Task: estimate the r²SCAN ΔSCF on r²SCAN+rVV10 geometries result for a surface O atom (bonded to H and 2 Zn; accepting an H bond from O; 0.1 Å above the adsorbate-free surface's top heavy atom) beside the adsorbed product of the step O-H* + Zr(NMe2)4 → O-Zr(NMe2)3* + HNMe2 on hydroxylated wz-ZnO(0001) (5.6 μ-OH nm⁻²) (coverage 0.92 per nm²) (remark: its lab check passed, but had no case like this; the slab has an unscreened polarization field; the product may have lower forms).
Answer: core-hole screening contribution to the O 1s BE shift relative to the substrate signal 0.97 eV